Simulation summary

W3NbC2N2 (Pmm2), on the lattice of Ta3NbC2N2 by rVV10 -> density of states N(E) averaged over approximately E_F ± 0.2 eV 0.316 states/eV per atom
Ti3Ir2NiAl3 (P-62m) by DFT (LDA) -> density of states N(E) averaged over approximately E_F ± 0.2 eV 0.400 states/eV per atom
Ga3Al2N2As3 (R3m), on the lattice of Ga3Al2N2P3 by DFT (r2SCAN) -> density of states N(E) averaged over approximately E_F ± 0.2 eV 0.080 states/eV per atom
MgLaAg2Cu2 (P-3m1), on the lattice of MgLaAg2Zn2 by DFT-PBEsol -> density of states N(E) averaged over approximately E_F ± 0.2 eV 0.421 states/eV per atom
Sr2Cu2TiSe5 (C2/m) by DFT-PBEsol -> density of states N(E) averaged over approximately E_F ± 0.2 eV 0.216 states/eV per atom, arithmetic mean of the Voigt and Reuss shear moduli 25.97 GPa, modulus of elasticity (Hill average) 67.08 GPa, Poisson's ratio (Voigt–Reuss–Hill average) 0.291, longitudinal wave speed c_L in a polycrystal 3.954 km s⁻¹, S-wave velocity of the polycrystalline material 2.145 km s⁻¹
Ta2VRh (P4/mmm) by OFR2 -> density of states N(E) averaged over approximately E_F ± 0.2 eV 0.850 states/eV per atom, average Fermi velocity 3.354 10⁵ m/s
TiVTaS6 (P3m1) by rVV10 -> density of states N(E) averaged over approximately E_F ± 0.2 eV 0.442 states/eV per atom, spin polarisation in the vicinity of the Fermi level 27.68 %, maximum local spin moment 1.024 Bohr magnetons
B1 ZrN, -1.6% biaxial strain in the (111) plane by r²SCAN-L -> density of states N(E) averaged over approximately E_F ± 0.2 eV 0.332 states/eV per atom, average Fermi velocity 9.840 10⁵ m/s, average in-plane stress (tensile positive) -7.002 GPa
Zr3SnH (Pm-3m), on the lattice of Ti3SnH by BEEF-vdW -> density of states N(E) averaged over approximately E_F ± 0.2 eV 0.971 states/eV per atom
TaMoCN (R3m), on the lattice of TaNbCN by PBEsol+SOC -> density of states N(E) averaged over approximately E_F ± 0.2 eV 0.381 states/eV per atom, average Fermi velocity 5.285 10⁵ m/s
TiPt4Al (Cmmm), +3% biaxial strain in the (001) plane, other dimensions held by DFT-PBEsol -> density of states N(E) averaged over approximately E_F ± 0.2 eV 0.449 states/eV per atom, elastic strain energy 36.26 meV/atom, average in-plane stress (tensile positive) 11.98 GPa
MgCoGe (P4/nmm), +1.5% biaxial strain in the (001) plane by DFT (LDA) -> density of states N(E) averaged over approximately E_F ± 0.2 eV 0.718 states/eV per atom, elastic strain energy 3.865 meV/atom, average in-plane stress (tensile positive) 2.568 GPa
Pb2Se3 (R-3m) by mBEEF -> density of states N(E) averaged over approximately E_F ± 0.2 eV 0.542 states/eV per atom
RhPdO2 (R-3m), -3% uniaxial strain along [11-20] by DFT-PBEsol -> density of states N(E) averaged over approximately E_F ± 0.2 eV 0.168 states/eV per atom, average Fermi velocity 5.215 10⁵ m/s, elastic strain energy 4.559 meV/atom, applied uniaxial stress (σ > 0 for tension) -4.303 GPa
Heusler HfCo2Sn by DFT-PBEsol -> density of states N(E) averaged over approximately E_F ± 0.2 eV 0.468 states/eV per atom, average Fermi velocity 2.759 10⁵ m/s, spin polarisation in the vicinity of the Fermi level -5.83 %, maximum local spin moment 1.017 Bohr magnetons
Ti3Fe2Zn (P4/mmm), at 5 GPa by rMS-RPBEl -> density of states N(E) averaged over approximately E_F ± 0.2 eV 0.346 states/eV per atom
TiPtCuIn (F-43m) by OFR2 -> density of states N(E) averaged over approximately E_F ± 0.2 eV 0.446 states/eV per atom, average Fermi velocity 3.076 10⁵ m/s
YNi2Al (P4/mmm) by optB86b-vdW -> density of states N(E) averaged over approximately E_F ± 0.2 eV 0.603 states/eV per atom, average Fermi velocity 4.616 10⁵ m/s
β-MoGe2 (I4/mmm), -3.6% uniaxial strain along [100] by DFT (LDA) -> density of states N(E) averaged over approximately E_F ± 0.2 eV 0.280 states/eV per atom, average Fermi velocity 4.269 10⁵ m/s, elastic strain energy 18.09 meV/atom, applied uniaxial stress (σ > 0 for tension) -11.06 GPa
Ti2PtCuAl4 (Amm2) by DFT (LDA) -> density of states N(E) averaged over approximately E_F ± 0.2 eV 0.775 states/eV per atom
Cd4SnTe5 (Immm), on the lattice of Pb4SnTe5 by rVV10 -> density of states N(E) averaged over approximately E_F ± 0.2 eV 0.279 states/eV per atom
NiSi2 (Fm-3m), +1.5% biaxial strain in the (110) plane by TPSS -> density of states N(E) averaged over approximately E_F ± 0.2 eV 0.311 states/eV per atom, average Fermi velocity 6.410 10⁵ m/s, elastic strain energy 3.997 meV/atom, average in-plane stress (tensile positive) 3.334 GPa
La3FeGe (P4mm), on the lattice of La3FeSn by DFT-PBEsol -> density of states N(E) averaged over approximately E_F ± 0.2 eV 0.553 states/eV per atom
MgTaCu2 (Pmmm) by hybrid DFT (HSE06) -> density of states N(E) averaged over approximately E_F ± 0.2 eV 0.469 states/eV per atom, average Fermi velocity 6.809 10⁵ m/s, arithmetic mean of the Voigt and Reuss shear moduli 48.03 GPa, modulus of elasticity (Hill average) 125.9 GPa, Poisson's ratio (Voigt–Reuss–Hill average) 0.310, longitudinal wave speed c_L in a polycrystal 4.380 km s⁻¹
Ti3Zn2Ga (P-3m1), on the lattice of Sc3Zn2Ga by DFT (LDA) -> density of states N(E) averaged over approximately E_F ± 0.2 eV 1.077 states/eV per atom
AuAg2In (I4/mmm) by hybrid DFT (HSE06) -> density of states N(E) averaged over approximately E_F ± 0.2 eV 0.257 states/eV per atom, average Fermi velocity 13.61 10⁵ m/s, arithmetic mean of the Voigt and Reuss shear moduli 22.41 GPa, modulus of elasticity (Hill average) 62.30 GPa, elastic constant C11 109.3 GPa, elastic constant C12 97.04 GPa
Ta2W3C2N3 (P3m1) by DFT-PBEsol -> density of states N(E) averaged over approximately E_F ± 0.2 eV 0.211 states/eV per atom, arithmetic mean of the Voigt and Reuss shear moduli 248.8 GPa, modulus of elasticity (Hill average) 613.2 GPa, elastic constant C11 697.2 GPa, elastic constant C12 206.4 GPa, elastic constant C13 199.7 GPa
Ta2SiP (P4mm) by r²SCAN-L -> density of states N(E) averaged over approximately E_F ± 0.2 eV 0.477 states/eV per atom, average Fermi velocity 4.381 10⁵ m/s
HfAu (P4/nmm) by DFT (r2SCAN) -> density of states N(E) averaged over approximately E_F ± 0.2 eV 0.459 states/eV per atom, average Fermi velocity 5.289 10⁵ m/s
Lu2Zr2Ag (I4/mmm) by hybrid DFT (HSE06) -> density of states N(E) averaged over approximately E_F ± 0.2 eV 1.133 states/eV per atom
Ni3Sn (P63/mmc), -2.4% uniaxial strain along [1-100] by DFT-PBEsol -> density of states N(E) averaged over approximately E_F ± 0.2 eV 0.592 states/eV per atom, elastic strain energy 5.366 meV/atom, applied uniaxial stress (σ > 0 for tension) -5.769 GPa
HfAl2Mn3 (P4/mmm), +5.4% shear strain between [100] and [001] by hybrid DFT (HSE06) -> density of states N(E) averaged over approximately E_F ± 0.2 eV 0.399 states/eV per atom, spin polarisation in the vicinity of the Fermi level -36.17 %, maximum local spin moment 4.129 Bohr magnetons, elastic strain energy 15.47 meV/atom, shear stress σ_s 5.404 GPa